Compound; Space group; Functional; Remark; Result
Mg2Zn3SSe4; Cm; r2SCAN; -; orientationally averaged effective hole mass (harmonic average) 0.444 m_e
Sc2BiSb5S12; No. 1; PBEsol; doubtful; orientationally averaged effective hole mass (harmonic average) 0.653 m_e
MgHgS2; Pmc21; HSEsol; -; orientationally averaged effective hole mass (harmonic average) 0.560 m_e
Sr2SnSiO6; No. 4; PBEsol; -; "orientationally averaged effective hole mass (harmonic average) 3.286 m_e; GH 34.07 GPa; Hill Young's modulus EH 87.41 GPa; frequency of the highest optical mode at Γ in the computed cell 968.7 cm^-1; Poisson's ratio (Voigt–Reuss–Hill average) 0.283; longitudinal sound velocity vl (polycrystalline) 4.962 km s⁻¹"
CaMgSe2; R-3m; LMBJ; -; orientationally averaged effective hole mass (harmonic average) 0.519 m_e
Sr4CaO5; No. 87; r2SCAN; -; orientationally averaged effective hole mass (harmonic average) 0.906 m_e
CsZnInBr2Cl4; C2; r2SCAN; doubtful; orientationally averaged effective hole mass (harmonic average) 2.703 m_e
NaLi2SeCl; I4mm; SCAN+rVV10; -; orientationally averaged effective hole mass (harmonic average) 1.049 m_e
MgCdSi2Sb2P2; No. 5; HLE16; doubtful; orientationally averaged effective hole mass (harmonic average) 0.308 m_e
ZnCN2; R-3m; LDA; doubtful; orientationally averaged effective hole mass (harmonic average) 0.840 m_e
Ca3La3As2PS3; No. 8; r2SCAN; -; "orientationally averaged effective hole mass (harmonic average) 0.675 m_e; frequency of the highest optical mode at Γ in the computed cell 251.6 cm^-1; enthalpy of mixing ΔH_mix from the R3m end members CaLaAsS and CaLaPS 0.912 meV/atom"
SrInO6I; No. 149; PBEsol; -; "orientationally averaged effective hole mass (harmonic average) 4.507 m_e; GH 39.71 GPa; Hill Young's modulus EH 103.5 GPa; elastic tensor component C11 188.5 GPa; elastic tensor component C12 99.52 GPa"